DFT results

Compound	Space group	Case	Functional	Remark	log10 of the bromine solubility (atoms per host atom) at 100 °C	log10 of the bromine solubility (atoms per host atom) at 400 °C	log10 of the bromine solubility (atoms per host atom) at 800 °C
Cu	Fm-3m	interstitial Br, under 1 bar of Br2, if no compound forms	RPBE on rescaled r2SCAN geometries	not checked against measurements; the small cell strains the interstitial, raising its energy	-72.7	-41.7	-27.2